PBEsol run on Pb₂RuNbO₆ in P4/mcc, #124 finished: highest spin moment of any atom = 0.584 μ_B
PBEsol run on Ti₃VO₈ in Cmmm, #65, -1.2% biaxial strain in the (100) plane finished: highest spin moment of any atom = 0.810 μ_B, E_strained − E_unstrained = 5.986 meV/atom, mean in-plane normal stress in the tension-positive convention = -7.719 GPa
HSEsol run on BaFe₂HfO₆ in P4/mmm, #123 finished: highest spin moment of any atom = 3.900 μ_B
LDA run on In2MnSnTe4 in I-42m, -1.6% biaxial strain in the (001) plane finished: highest spin moment of any atom = 3.949 μ_B